HSE06 with spin–orbit coupling run on TlNaK2F6 (space group Fm-3m), conduction electrons finished: 900 K Seebeck coefficient when doped to 1e+18 carriers per cubic centimeter = -596 uV/K, 900 K Seebeck coefficient when doped to 1e+19 carriers per cubic centimeter = -398 uV/K, 900 K Seebeck coefficient when doped to 1e+20 carriers per cubic centimeter = -208 uV/K, 900 K Seebeck coefficient when doped to 1e+21 carriers per cubic centimeter = -65 uV/K
r2SCAN with spin–orbit coupling run on BaAsF (space group Cmcm), electrons (remark: The undoped crystal's own electrons and holes change the coefficient by 10 μV/K or more up to 10²¹ per cm³ at 300 K, up to 10²¹ at 600 K and up to 10²¹ at 900 K, and the second set's often at heavier doping and lower temperature too. Those values, of which some even have their sign reversed, hang on the overlap, and on giving electrons and holes the same relaxation time. r2SCAN can close a real gap. HSE06 gives these bands no gap) finished: 900 K Seebeck coefficient when doped to 1e+18 carriers per cubic centimeter = 1 uV/K, 900 K Seebeck coefficient when doped to 1e+19 carriers per cubic centimeter = 1 uV/K, 900 K Seebeck coefficient when doped to 1e+20 carriers per cubic centimeter = 1 uV/K, 900 K Seebeck coefficient when doped to 1e+21 carriers per cubic centimeter = 2 uV/K